We ran DFT (r2SCAN) on Zn2Ga2Sn (I4/mmm) and found that its N(EF) is 0.31 per eV per atom.

We ran DFT (r2SCAN) on SrAu₄Zn₆ (P-6m2) and found that its N(EF) is 0.40 per eV per atom.

We ran DFT (r2SCAN) on LaTa2Fe9 (R-3m) and found that its N(EF) is 0.65 per eV per atom.

When La2Mg3Ga2 (C2/m) is calculated with DFT (r2SCAN), the N(EF) is 0.54 per eV per atom.